{"formula": "freestanding anatase (I41/amd) TiO2 (112) slab with 6 cation layers", "case": "surface peroxide formed by adding 1 O to each face of the 29 Å² cell", "xc": "PBEsol on r2SCAN+rVV10 geometries", "remark": "not checked against measurements; these methods wrongly put other TiO2 phases below rutile", "energy relative to bulk rutile (P42/mnm) and isolated O2 at 0 K [meV per cation]": 236.5, "ΔE_bulk of the parent crystal vs. rutile (P42/mnm) [meV per cation]": -63.4}
{"formula": "AFE Pbca HfO2 containing substitutional N (3.12% of anion sites) and compensating O vacancies (1.56% of O sites)", "case": "no applied stress or strain, modeled with a Hf32O61N2 cell", "xc": "HSE06 on r2SCAN+rVV10 geometries", "remark": "not checked against measurements", "highest occupied level relative to that of the polar Pca2_1 phase, aligned at the anions [eV]": 0.05, "ΔEC relative to the polar Pca21 phase (aligned at the anions) [eV]": -0.03}
{"formula": "Zn at the coincidence interface of Cu(111) with Ta-terminated WC-type TaN(0001)", "case": "one solute atom per 0.66 nm², matched at 4:3 surface cells, rotated by 30°, TaN strained by -0.6% and -0.6%", "xc": "RPBE", "remark": "the same calculation in r2SCAN missed its lab check; an idealized interface, with no sites tried inside the TaN; the conductor would break within itself first", "Rice-Wang strengthening energy per solute atom (positive = strengthening, negative = embrittling), solute remaining on the TaN surface [eV]": -0.45}
{"formula": "NH2/NH-terminated β-Si3N4(0001) with 6.0 NH2 nm⁻² and 6.0 NH nm⁻²", "case": "F atom (bonded to C; 1.7 Å above the adsorbate-free surface's top heavy atom; one of 3 alike) of intact adsorbed hexafluoroacetylacetone (enol), surface concentration Γ = 0.67 nm⁻²", "xc": "r2SCAN on r2SCAN+rVV10 geometries", "remark": "at best metastable, as a reacted form is lower", "Bader effective charge of fluorine in the ground state [e]": -0.67, "Q_Bader of F (final state, incl. core-hole charge) [e]": 0.06, "gain in QTAIM electron population of the adsorbate due to the core hole (exaggerates the charge transfer)": 0.09, "range (max − min) of F 1s shifts over like atoms in the initial-state approximation [eV]": 0.12}
{"formula": "6-cation-layer free-standing (10-10) slab of hexagonal wurtzite ZnO (P63mc)", "case": "2×1 supercell, 2 NH3 adsorbed on each surface per 34 Å² cell", "xc": "r2SCAN+rVV10", "remark": "not checked against measurements", "(d_1,2 − d_bulk)/d_bulk for cation planes numbered from the surface (mean over both sides of the slab) [%]": 0.9, "(d_2,3 − d_bulk)/d_bulk for cation planes numbered from the surface (mean over both sides of the slab) [%]": 0.1, "(d_3,4 − d_bulk)/d_bulk for cation planes numbered from the surface (mean over both sides of the slab) [%]": 0.0}
{"formula": "regular O site near the interface between amorphous InGaZnO4 and amorphous HfO2 on top of it", "case": "6.4 Å into the amorphous InGaZnO4 from interface 1, total charge +1, reaction: O-H → H on another O, sought towards the channel's middle", "xc": "r2SCAN + harmonic transition-state theory", "remark": "one path at one site in one model; only H's modes are counted, with one too many at the saddle; no tunnelling; not checked against measurements", "ratio of reverse rate constants for H and D, kr(H)/kr(D), at 125 °C": 2.4, "ratio of reverse rate constants for H and D, kr(H)/kr(D), at 400 °C": 1.6}
{"formula": "vitreous Si4O5N2", "case": "reaction Si-N + H2O → Si-OH + H-N of one molecule with one Si-N bond, at one 1.73 Å bond picked as typical, with the attacked Si bonded to 2 O and 2 N, and the leaving N to 3 Si at angles of 107° and 129° to the bond, at the transition state", "xc": "r2SCAN+rVV10", "remark": "a learned potential made the glass; the attacked bond doesn't fully break", "imaginary frequency ν‡ with the rest of the glass network frozen [cm-1]": 1095, "leaving-group distance d(Si–N_lg) at the attacked Si [Å]": 1.88, "Si(attacked)–O(molecule) distance [Å]": 1.83, "interatomic distance between the reacting molecule's O and the migrating H [Å]": 1.33, "N(leaving)–H(transferred) distance [Å]": 1.21}
{"formula": "the reaction WO* → W* + O* on Si-terminated tetragonal WSi2(112)", "xc": "harmonic transition-state theory on RPBE//rev-vdW-DF2", "remark": "the saddle has no imaginary mode on a rigid slab; a much lower path may exist", "log10 k_fwd (s⁻¹) at 200 °C": -9.5, "log10 k_fwd (s⁻¹) at 300 °C": -5.7, "log10 k_fwd (s⁻¹) at 400 °C": -3.0}
{"formula": "otherwise H-passivated Si(001)-2×1 surface with Ge as the topmost atomic layer", "case": "reaction SnH2* → Sn* + H2(g) (elimination from an adsorbed fragment; the group's H leaves with one of its own H atoms) bridging neighbouring atoms of two dimers in one row (Ge and Ge), 2.36 nm² surface cell", "xc": "rev-vdW-DF2//r2SCAN+rVV10", "remark": "not checked against measurements", "energy barrier [eV]": 1.38, "reverse activation energy from the adsorbed products [eV]": 1.19}
{"formula": "a Si vacancy near the interface of SiO2 on Si(001) under 1.5% biaxial compression", "case": "7.7 Å into the Si from interface 1, at a site bonded to 4 Si", "xc": "HISS", "remark": "one site in one model; the same calculation in HSE06 missed its lab check", "effective correlation energy U for defect charge q = +1 [eV]": 0.44, "effective correlation energy U for defect charge q = 0 [eV]": 0.64, "effective correlation energy U for defect charge q = -1 [eV]": 0.19}
{"formula": "isolated Cu adatom at an Mg-alloyed A-type step edge on Cu(111) (Mg in alternate edge sites)", "xc": "r2SCAN+rVV10", "remark": "this method missed its lab check on metal adatoms; the adatom is metastable, as it's lower once it enters or rearranges the surface; the added element's arrangement is assumed", "E_ads(step foot) relative to the gas-phase atom (negative = exothermic) [eV]": -3.773}
{"formula": "anatase TiO2 with 2 Gd for Ti and 1 O vacancy in 16 formula units", "case": "lowest arrangement found, stress-free, space group P1, the ideal anatase cell's axes a ≤ b", "xc": "PBEsol", "remark": "the same calculation in r2SCAN+rVV10 missed its lab check; the anatase cell is probably only metastable; the cell is polar, so this may be a frozen ferroelectric's response", "soft-mode frequency along the a axis [cm-1]": 252, "soft-mode frequency (E ∥ b) [cm-1]": 238, "soft-mode frequency along the c axis [cm-1]": 340, "fractional soft-mode contribution to ε_ion along a": 0.12, "soft-mode fraction of the ionic dielectric constant along b": 0.13, "c-axis soft-mode contribution normalized to the c-axis ionic dielectric constant": 0.17}
{"formula": "gas-phase reaction BH2(nPr) → BH3 + propene", "xc": "r2SCAN-D4//PBE0-D3(BJ)", "remark": "not checked against measurements", "reaction enthalpy change, ΔH_rxn (298 K) [kJ mol⁻¹]": 136.0}
{"formula": "the reaction H2* + Cl* → HCl* + H* on Al-terminated RuAl(100)", "xc": "optB88-vdW//rev-vdW-DF2", "remark": "not checked against measurements", "energy change of the surface reaction, each species adsorbed on its own [eV]": 1.54}
{"formula": "tetragonal lead(II) titanate", "case": "C on the O site, 2c site, 2-fold coordinated by titanium, average site–Ti distance 1.97 Å", "xc": "r2SCAN with HSE06 band edges", "remark": "a further charge may be stable", "most positive stable charge state [e]": 4, "lowest value of q among the stable charge states [e]": -2}
{"formula": "low-density amorphous structure of InGaZnO4 at 5.24 grams per cubic centimetre", "case": "O atom (neighbours Zn at 1.97 Å (which has 4 O), In at 2.07 Å (6 O), In at 2.14 Å (5 O)), pristine, quenched model 3, 1 eV broadening, energies calibrated against the measured ZnO peak", "xc": "LAK with a full core hole on r2SCAN geometries", "remark": "not checked against measurements; a learned potential made the glass", "O K-edge XANES peak height (absolute cross section, peak 1 of 5) [Mb]": 0.85, "absolute height of the 2nd of 5 peaks in the oxygen K-edge absorption spectrum [Mb]": 0.83, "photoabsorption cross-section σ at the 3rd of 5 O K-edge peaks [Mb]": 0.45, "maximum cross-section of the 4th of 5 peaks in the O K-edge absorption spectrum [Mb]": 0.49, "maximum cross-section of the 5th of 5 peaks in the O K-edge absorption spectrum [Mb]": 0.38}